First-principles data

Compound & System & Method & Remark & Isotropic hyperfine coupling constant of ¹⁷⁷Hf [MHz] & ¹⁷⁷Hf dipolar HFC A$_{dip}$ (A∥ = A$_{iso}$ + 2A_dip) [MHz] \\
\hline
baddeleyite-type hafnium(IV) oxide & F–Mg defect pair (FO–MgHf), charge 0, spin 1/2, on the O site with 3 Hf at a mean 2.08 Å, about C1 symmetry, nucleus: Hf with 7 O at 2.03 to 2.22 Å, 2.17 Å from the atom with the most spin & hybrid DFT (HSE06) & this charge is never the stable one; the isotropic part lacks core polarization & -19.1 & -0.83 \\